Compound & Symmetry & Case & Functional & Distance from the Ru atom to its nearest neighbour, P (charge +1) [Å] & Displacement of the Ru atom from the lattice site (charge +1) [Å] & Distance from the Ru atom to its nearest neighbour, P (charge 0) [Å] & Displacement of the Ru atom from the lattice site (charge 0) [Å] & Distance from the Ru atom to its nearest neighbour, P (charge -1) [Å] & Displacement of the Ru atom from the lattice site (charge -1) [Å] \\
\hline
GaAl3P4 & P-43m & Ru-for-Ga substitution, ordered alloy & DD-RSH-CAM & 2.27 & 0.01 & 2.29 & 0.10 & 2.33 & 0.00 \\